{"formula": "Sr2Pd4As3", "sg": "I-4m2", "case": "(100) surface, 6.4 Å film", "xc": "r2SCAN", "work function [eV]": 3.9}
{"formula": "Cu2GeS2Te(100) surface", "sg": "Imm2, orthorhombic", "case": "5.9 Å film", "xc": "r2SCAN", "work function [eV]": 5.4}